orthorhombic PrAsS [Pnma, orthorhombic]
functional: HSE06 hybrid DFT
remark: 4f levels left out
theoretical energy gap: 0.0 eV

UAl3 [Pm-3m]
functional: r2SCAN meta-GGA
formation energy: -0.3 eV/atom
expt.: formation enthalpy = -114.3 kJ/mol, or -0.2962 eV/atom

orthorhombic TmMnFe<sub>5</sub>Sn<sub>6</sub> [Cmm2, orthorhombic]
functional: r2SCAN meta-GGA
formation energy: -0.1 eV/atom

triclinic Ti<sub>28</sub>Au<sub>12</sub>Si<sub>2</sub>C<sub>21</sub>(001) [P-1, triclinic]
functional: RPBE
hydrogen adsorption energy calculated with the RPBE functional: -0.24 eV
chlorine adsorption energy calculated with the RPBE functional: -0.84 eV
RPBE adsorption energy difference E<sub>ads</sub>(H) − E<sub>ads</sub>(Cl): 0.60 eV